Simulation summary

Task: estimate the PBEsol + harmonic transition-state theory on rescaled r2SCAN geometries and vibrations result for $\mathrm{Cl_{i}}$ diffusion in hexagonal niobium nitride (NbN) in P$\bar{6}$m2, No. 187 (ground state Cl_N with the N atom pushed out, slow direction lying in (001)) (remark: not checked against measurements; the small cell strains the interstitial, raising its energy; the small cell strains the saddle, raising its energy; a lower path may have been missed; most of the impurity would be trapped at vacancies, so a measured diffusivity would be lower; reaching this path from the most stable site may cost more).
Answer: base-10 logarithm of the diffusivity D (m²/s) at 100 °C -58.7, base-10 logarithm of the diffusivity D (m²/s) at 400 °C -35.5, base-10 logarithm of the diffusivity D (m²/s) at 800 °C -24.8, apparent activation energy of the diffusion coefficient at 400 °C 3.85 eV and log10 of the diffusion pre-exponential factor D$_{0}$ (m²/s) at 400 °C -6.6

Q: What does r2SCAN+rVV10 + harmonic transition-state theory on rescaled r2SCAN geometries and vibrations give for $\mathrm{Cl_{i}}$ diffusion in orthorhombic molybdenum carbide (Mo$_{2}$C) in Pbcn, No. 60 ([010] direction, where diffusivity is lowest) (remark: not checked against measurements; the lowest interstitial has a host atom off its site, which may take a high barrier to reach; in the undisturbed crystal it would dissolve less, bind to vacancies more strongly and perhaps move faster; the small cell strains the saddle, raising its energy; one saddle of the network is mostly a move of host atoms, with an assumed prefactor; most of the impurity would be trapped at vacancies, so a measured diffusivity would be lower; reaching this path from the most stable site may cost more)?
A: The base-10 logarithm of the diffusivity D (m²/s) at 100 °C is -39.3, the base-10 logarithm of the diffusivity D (m²/s) at 400 °C is -24.7, the base-10 logarithm of the diffusivity D (m²/s) at 800 °C is -18.0, the apparent activation energy of the diffusion coefficient at 400 °C is 2.42 eV and the log10 of the diffusion pre-exponential factor D$_{0}$ (m²/s) at 400 °C is -6.6.

Q: What does r2SCAN + harmonic transition-state theory give for $\mathrm{I_{i}}$ diffusion in cubic tantalum carbide (TaC) in Fm$\bar{3}$m, No. 225 (host C pushed off its site and replaced by I in the relaxed initial state) (remark: not checked against measurements; the small cell strains the interstitial, raising its energy; the small cell strains the saddle, raising its energy; a lower path may have been missed; most of the impurity would be trapped at vacancies, so a measured diffusivity would be lower)?
A: The base-10 logarithm of the diffusivity D (m²/s) at 100 °C is -78.7, the base-10 logarithm of the diffusivity D (m²/s) at 400 °C is -46.8, the base-10 logarithm of the diffusivity D (m²/s) at 800 °C is -32.0, the apparent activation energy of the diffusion coefficient at 400 °C is 5.31 eV and the log10 of the diffusion pre-exponential factor D$_{0}$ (m²/s) at 400 °C is -7.0.

Task: estimate the PBEsol + harmonic transition-state theory on rescaled r2SCAN geometries and vibrations result for an extra H atom in amorphous Ti42C17N41 (mean over cells, no tunneling) (remark: not checked against measurements; for H in metallic glasses such barriers are mostly above the measured ones; a learned potential made the glass; may be off by several orders of magnitude).
Answer: lg(D/(m²·s⁻¹)) at 25 °C -30.8, lg(D/(m²·s⁻¹)) at 100 °C -25.9 and lg(D/(m²·s⁻¹)) at 400 °C -17.1